Simulation summary

1. Ga3SSe2 (Cm, no. 8): PET-MAD-S 1.6+D3(BJ) (machine-learned potential) lowest zone-center optical phonon frequency (negative if imaginary) 60.74 1/cm
2. WGeSi (I4mm): optB86b-vdW density of states within about 0.2 eV of the Fermi energy 0.168 states/eV per atom, avg. Fermi velocity vF 4.793 10⁵ m/s
3. GaInSeTe (P3m1, no. 156): PBE+D3(BJ) average volume per atom 30 A^3/atom
4. Ba2O6RuTi (P4/mmm, no. 123): DFT (LDA) density of states within about 0.4 eV of the Fermi energy 0.371 states/eV per atom, shear modulus (VRH average) 118.2 GPa, modulus of elasticity (Hill average) 297.2 GPa, C11 349.0 GPa, C12 124.5 GPa, C13 126.1 GPa
5. (110) HP3-silicon disulfide surface, d_slab = 12.0 Å: DFT (r2SCAN) theoretical bandgap 2.8 eV
6. (001) rocksalt niobium monocarbide surface (Fm-3m, no. 225), d_slab = 13.4 Å: DFT (r2SCAN) density of states within about 0.2 eV of the Fermi energy 0.319 states/eV per atom
7. Mg2SSe (P4/mmm), (110) surface, 10.6 Å film: DFT (r2SCAN) ionization potential (IP) 5.7 eV
8. SnBiSbTe4, sheet: hybrid DFT (HSE06) ionization potential (IP) 5.1 eV
9. NbO8ScTaY (P2, no. 3): MACE-MPA-0 (machine-learned potential) polycrystalline shear wave velocity 2.825 km s⁻¹, elastic Debye temperature θD 405.7 K
10. AsNb2P (Imm2, no. 44): PET-OMAD-S (machine-learned potential) average volume per atom 16 A^3/atom
11. TiWAl6 (P4/mmm), neutral W vacancy, 32-atom cell, from the pure elements: MACE-MPA-0 (machine-learned potential) ΔEf 1.0 eV
12. Janus PtSSe (P3m1, no. 156), sheet, thickness of 2 layers: PBE+D3(BJ) cleavage energy Ecl 0.7 J/m^2
13. HfI8Zr (P2, no. 3): PBE+D3(BJ) mean Hf–neighbor distance (6 nearest neighbors) 2.852 angstrom, mean Zr–neighbor distance (6 nearest neighbors) 2.874 angstrom
14. Mo2Nb2S5Se (Pm, no. 6): PET-OMat-S (machine-learned potential) average volume per atom 18 A^3/atom
15. (110) Al2CuNi surface (P4/mmm, no. 123), d_slab = 6.1 Å: DFT (PBE) WF 4.7 eV
16. (100) Al4CuRu surface (P4/nmm, no. 129), d_slab = 8.3 Å: r2SCAN+SOC WF 4.2 eV
17. AsIRh (P3m1, no. 156), sheet, thickness of 2 layers: PBE+D3(BJ) (remark: doubtful) WF 4.5 eV
18. Al2CoNi (Pmma, no. 51): WC density of states within about 0.2 eV of the Fermi energy 0.554 states/eV per atom
19. CdHgZr2S6 (R32): DFT (PBEsol) incompressibility 88 GPa
20. GeSi2O6 (C2), In substituting for Si, 1 in 8: MACE-MPA-0 (machine-learned potential) substitutional energy 6.1 eV
21. calcium nitride chloride (R-3m, no. 166), Ge_{N} center, on 1 of 7 sublattice sites: DFT (PBE) total spin moment per cell 1 Bohr magnetons, largest on-site spin moment 0.284 Bohr magnetons
22. Mo2Se3Te (Pmc21), sheet, 1 layer: PET-MAD-S 1.6+D3(BJ) (machine-learned potential) formation enthalpy -0.5 eV atom⁻¹
23. (010) h-Al2Ti surface, d_slab = 18.2 Å: WC theoretical bandgap 0.0 eV
24. (001) β-cobalt surface, d_slab = 3.5 Å: DFT (r2SCAN) WF 4.5 eV [measured: Co (fcc, Fm-3m): work function 5 eV]
25. (010) Ag2BaS4Sn surface (I222, no. 23), d_slab = 3.6 Å: WC electron affinity (EA) 3.9 eV
26. InAl2P3 (Cmc21), (100) surface, 12.0 Å film: HSE06@PBE electron affinity (EA) 3.7 eV
27. Cd2SeS (Pmn21), (100) surface, 6.4 Å film: revTPSS electron affinity (EA) 4.0 eV
28. ZnSe, (10-10) film, about 10 Å thick, with Te for the outermost Se: PBE+D3(BJ) theoretical direct gap Eg,dir 1.087 eV
29. (100) GeO4Si surface (P-42_1m, no. 113), d_slab = 8.7 Å: DFT (PBE) ionization potential (IP) 8.4 eV
30. GeSc2Te4 (I-4m2, no. 119): DFT (r2SCAN) length of lattice vector a 5.911 angstrom, lattice parameter c 11.71 angstrom
31. CNRuV (P3m1, no. 156): rSCAN density of states within about 0.4 eV of the Fermi energy 0.533 states/eV per atom
32. Mg2SiGeN4 (Pc): DFT (LDA) mean Ge–neighbor distance (4 nearest neighbors) 1.852 angstrom, mean Si–neighbor distance (4 nearest neighbors) 1.747 angstrom